Computed values

* RuCl2(CO)3* on H-precovered Ru(0001), 9.8 H nm⁻², 1.02 nm² cell: rev-vdW-DF2 shortest bond from adsorbate Ru to surface Ru 2.71 Å, shortest C-Ru distance (adsorbate C, surface Ru) 2.07 Å, shortest Cl-Ru distance (adsorbate Cl, surface Ru) 2.49 Å, longest intra-adsorbate Ru-C bond length 2.04 Å, longest intra-adsorbate C-O bond length 1.18 Å, longest intra-adsorbate Ru-Cl bond length 2.81 Å